[r²SCAN] La2Pd5Ge [I4mm, No. 107]: cell volume per atom = 20.3 A^3/atom